Compound, Case, Functional, Remark, Cu 2p3/2 BE shift from the substrate signal [eV]
clean Cu₂O(111), "surface Cu atom (bonded to O, and to C of the adsorbate; 0.5 Å below the adsorbate-free surface's top heavy atom) beside intact adsorbed hexafluoroacetylacetone (enol), coverage 0.81 per nm²", HSE06 ΔSCF on r²SCAN+rVV10 geometries, "its lab check passed, but had no case like this; another termination may be more stable; the surface is metastable, as it has a lower form; includes a rearrangement of the slab; at best metastable, as a reacted form is lower; less sure for a transition metal in a compound", 0.42